Simulation summary

We ran RPA@r²SCAN on orthorhombic Al2 Ni1 Rh1 [Imm2] and found that its formation energy per atom is -0.60 eV per atom.

We ran DFT-r2SCAN on monoclinic Cd1 Ge1 N1 Sr2 [P2_1/m] (-1% (001) biaxial strain) and found that its unit cell dimension a is 7.515 Å, its lattice constant b is 3.799 Å, its c is 9.073 Å, its calculated density is 5.038 g/cc, its mean nearest-neighbour (NN) spacing is 2.425 Å and its shortest bond length from Cd to its first coordination sphere is 2.168 Å.